According to HSE06//r2SCAN+rVV10, the removal of one surface atom as H2O(g) on restructured clean m-HfO2(001) after adsorption of 11.4 HBr molecules per nm² (surface area of 1.05 nm² per cell) (remark: not checked against measurements; a rebuilt layer, which a real surface needn't reach; an upper bound) has a ΔE_removal at the most favorable site found, with any ligands drawn from the surface of 0.85 eV.